Calculated properties

Crystal & Space group & Method & Result \\
\hline
Ga$_7$Au$_2$Y$_3$ & Cmmm & r2SCAN meta-GGA & yttrium 4d occupation number per atom 2.1; band center ε_4d − E$_F$ of occupied Y states -2.54 eV; gold 5d occupation number per atom 9.5; band center ε_5d − E$_F$ of occupied Au states -5.74 eV; gallium 4s occupation number per atom 1.1; band center ε_4s − E$_F$ of occupied Ga states -6.69 eV \\
MoCa$_2$F$_8$ & C2/m & r2SCAN+U & molybdenum 4d occupation number per atom 3.4; occupied Mo 4d band center relative to the valence band maximum -3.46 eV; fluorine 2p occupation number per atom 5.7; occupied F 2p band center relative to the valence band maximum -3.10 eV \\
Pd5ZnAl2 & I4/mmm & r2SCAN meta-GGA & palladium 4d occupation number per atom 9.4; band center ε_4d − E$_F$ of occupied Pd states -3.35 eV; zinc 3d occupation number per atom 10; band center ε_3d − E$_F$ of occupied Zn states -7.26 eV; aluminum 3p occupation number per atom 2.2; band center ε_3p − E$_F$ of occupied Al states -4.43 eV \\
Sn$_2$MgCa$_2$ & P4/mbm & r2SCAN meta-GGA & tin 5s occupation number per atom 1.7; band center ε_5s − E$_F$ of occupied Sn states -7.16 eV; tin 5p occupation number per atom 3.9; band center ε_5p − E$_F$ of occupied Sn states -1.91 eV \\
AmScRa$_2$O$_6$ & Fm-3m & r2SCAN meta-GGA & scandium 3d occupation number per atom 1.2; occupied Sc 3d band center relative to the valence band maximum -2.75 eV; americium 6d occupation number per atom 1.6; occupied Am 6d band center relative to the valence band maximum -3.33 eV; americium 5f occupation number per atom 5.8; occupied Am 5f band center relative to the valence band maximum -1.31 eV \\
AgMgSr & Pnma & r2SCAN meta-GGA & silver 4d occupation number per atom 9.9; band center ε_4d − E$_F$ of occupied Ag states -5.08 eV \\
Ru$_2$BaSi$_2$ & Fddd & r2SCAN meta-GGA & barium 5p occupation number per atom 6.0; band center ε_5p − E$_F$ of occupied Ba states -13.17 eV; ruthenium 4d occupation number per atom 7.7; band center ε_4d − E$_F$ of occupied Ru states -2.32 eV; silicon 3p occupation number per atom 2.8; band center ε_3p − E$_F$ of occupied Si states -3.06 eV \\
In$_5$Ni$_2$Ti$_4$ & P2/m & r2SCAN meta-GGA & indium 5p occupation number per atom 2.3; band center ε_5p − E$_F$ of occupied In states -3.26 eV \\
Sc8Ge3Se4S & R-3m & r2SCAN meta-GGA & selenium 4p occupation number per atom 4.8; band center ε_4p − E$_F$ of occupied Se states -4.68 eV; sulfur 3p occupation number per atom 4.8; band center ε_3p − E$_F$ of occupied S states -5.18 eV \\
Zn$_5$AgBa$_6$ & Cmmm & r2SCAN meta-GGA & barium 5p occupation number per atom 6.0; band center ε_5p − E$_F$ of occupied Ba states -14.12 eV; silver 4d occupation number per atom 9.9; band center ε_4d − E$_F$ of occupied Ag states -4.75 eV; zinc 3d occupation number per atom 10; band center ε_3d − E$_F$ of occupied Zn states -7.20 eV \\
La9CSb5O4 & P4/n & r2SCAN+rVV10 & antimony 5s occupation number per atom 1.5; band center ε_5s − E$_F$ of occupied Sb states -8.73 eV; antimony 5p occupation number per atom 3.9; band center ε_5p − E$_F$ of occupied Sb states -1.85 eV; oxygen 2p occupation number per atom 4.7; band center ε_2p − E$_F$ of occupied O states -4.63 eV \\
BiY$_5$S$_4$ & C2/m & r2SCAN meta-GGA & yttrium 4d occupation number per atom 2.1; bismuth 6s occupation number per atom 1.5; band center ε_6s − E$_F$ of occupied Bi states -11.60 eV; bismuth 6p occupation number per atom 3.8; band center ε_6p − E$_F$ of occupied Bi states -2.85 eV; sulfur 3p occupation number per atom 4.7 \\
Ta$_3$BiO$_9$ & P2$_1$/m & r2SCAN meta-GGA & bismuth 6s occupation number per atom 1.9; occupied Bi 6s band center relative to the valence band maximum -8.00 eV; bismuth 6p occupation number per atom 1.1; occupied Bi 6p band center relative to the valence band maximum -3.87 eV; tantalum 5d occupation number per atom 2.3; occupied Ta 5d band center relative to the valence band maximum -3.86 eV \\
ErCd3 & Cmcm & r2SCAN meta-GGA & erbium 5d occupation number per atom 2.8; band center ε_5d − E$_F$ of occupied Er states -1.72 eV; cadmium 4d occupation number per atom 10; band center ε_4d − E$_F$ of occupied Cd states -9.14 eV \\
La$_4$Sb$_2$O & I4/mmm & r2SCAN+rVV10 & lanthanum 5d occupation number per atom 2.1; band center ε_5d − E$_F$ of occupied La states -2.05 eV; lanthanum 4f occupation number per atom 0.2; band center ε_4f − E$_F$ of occupied La states -2.40 eV; antimony 5s occupation number per atom 1.5; band center ε_5s − E$_F$ of occupied Sb states -9.34 eV \\
V6IrAs & Pm-3 & r2SCAN meta-GGA & arsenic 4p occupation number per atom 3.8; band center ε_4p − E$_F$ of occupied As states -5.08 eV \\